Crystal	Case	Method	Remark	Result
solid Cu(C10H12NO)2 (C10H12NO has SMILES CC(C)N=c1cccccc1[O-])	molecular crystal, space group P41212, 4 formula units per primitive cell	rev-vdW-DF2	this method missed its lab check on differences between like compounds; melting and decomposition are ignored; this method overstates metal-organics' vapor pressures, on average over tenfold; this functional's sublimation energies depend on the pseudopotentials	log10 of the vapor pressure in Pa (25 °C) -7.7; log10 of the vapor pressure in Pa (150 °C) -0.1; log10 of the vapor pressure in Pa (200 °C) 1.8; log10 of the vapor pressure in Pa (250 °C) 3.3; sublimation temperature at a vapor pressure of 1 Torr 483 K
solid Ga2(C11H23NO3)2(Me)2 (C11H23NO3 has SMILES COCCN(CC(C)(C)[O-])CC(C)(C)[O-])	molecular crystal, space group P-1, 1 formula unit per primitive cell, hypothetical packing copied from the Al analogue	PBE0-D4//rev-vdW-DF2	the same calculation in rev-vdW-DF2 missed its lab check on differences between like compounds; melting and decomposition are ignored; this method overstates metal-organics' vapor pressures, on average over tenfold	log10 of the vapor pressure in Pa (25 °C) -6.6; log10 of the vapor pressure in Pa (175 °C) 2.6; log10 of the vapor pressure in Pa (225 °C) 4.4; log10 of the vapor pressure in Pa (275 °C) 5.8; sublimation temperature at a vapor pressure of 1 Torr 438 K
solid Hf(C8H16NO)4 (C8H16NO has SMILES CC(C)N=C([O-])C(C)(C)C)	molecular crystal, space group Cc, 2 formula units per primitive cell, hypothetical packing copied from the Zr analogue	r2SCAN+rVV10//rev-vdW-DF2	the same calculation in rev-vdW-DF2 missed its lab check on differences between like compounds; melting and decomposition are ignored	log10 of the vapor pressure in Pa (25 °C) -10.3; log10 of the vapor pressure in Pa (200 °C) 0.1; log10 of the vapor pressure in Pa (250 °C) 1.8; log10 of the vapor pressure in Pa (300 °C) 3.2; sublimation temperature at a vapor pressure of 1 Torr 534 K
solid Cu(C13H25N2)(C8H18Si2) (C13H25N2 has SMILES CC(=CC(C)=NCC(C)C)[N-]CC(C)C, C8H18Si2 has SMILES C[Si](C)(C)C#C[Si](C)(C)C)	molecular crystal, space group P-1, 2 formula units per primitive cell	r2SCAN+rVV10//rev-vdW-DF2	the same calculation in rev-vdW-DF2 missed its lab check on differences between like compounds; melting and decomposition are ignored; a very soft mode may overstate the entropy and pressure	log10 of the vapor pressure in Pa (100 °C) -0.8